Calculated properties

We ran DFT (r2SCAN) on Li2ZrN2 in P-3m1 and found that its magnetization M is 0.0 μ_B/atom.

When rhombohedral MnCaSe$_2$ in R$\bar{3}$m is calculated with DFT (r2SCAN), the magnetization M is 0.0 μ_B/atom.

We ran DFT (r2SCAN) on PtSe in P42/mmc and found that its magnetization M is 0.0 μ_B/atom.

When orthorhombic ThNd$_2$Si$_4$ in Immm is calculated with DFT (r2SCAN) (remark: 4f moments left out), the magnetization M is 0.0 μ_B/atom.

We ran DFT (r2SCAN) on trigonal RuLiRb$_2$H$_6$ in P$\bar{3}$m1 (remark: the magnetic order is undecided) and found that its magnetization M is 0.1 μ_B/atom.

When orthorhombic Ag$_2$Se in Pnma is calculated with DFT (r2SCAN), the magnetization M is 0.0 μ_B/atom.

When tetragonal NiCoCaSi$_2$ in I$\bar{4}$m2 is calculated with DFT (PBEsol), the magnetization M is 0.0 μ_B/atom.

When orthorhombic GaBaF$_5$ in P2$_1$2$_1$2$_1$ is calculated with DFT (r2SCAN), the magnetization M is 0.0 μ_B/atom.

We ran DFT (r2SCAN) on tetragonal Ti$_4$H$_9$ in I4/mmm and found that its magnetization M is 0.0 μ_B/atom.

When rhombohedral ZrSrN$_2$ in R$\bar{3}$m is calculated with DFT (r2SCAN), the magnetization M is 0.0 μ_B/atom.

We ran r2SCAN+U on monoclinic VInO$_2$ in C2/m (remark: the magnetic order is undecided) and found that its magnetization M is 0.0 μ_B/atom.

We ran DFT (r2SCAN) on hexagonal Sn$_4$MnTi in P6$_2$22 and found that its magnetization M is 0.5 μ_B/atom.

We ran r2SCAN+rVV10 on LiBH3 in P21/c and found that its magnetization M is 0.0 μ_B/atom.

When orthorhombic Li$_2$RbSb in Pmmn is calculated with r2SCAN+rVV10, the magnetization M is 0.0 μ_B/atom.

We ran hybrid DFT (HSE06) on Ca4IrO6 in R-3c (remark: the magnetic order is undecided) and found that its magnetization M is 0.1 μ_B/atom.